* Co solute at the Σ9(114)[1-10] STGB in bcc W, one impurity atom per 0.85 nm²: DFT (PBEsol) (remark: the same calculation in r2SCAN missed its lab check) solute binding energy at the most stable site relative to a substitutional site in bulk W, negative if bound -1.68 eV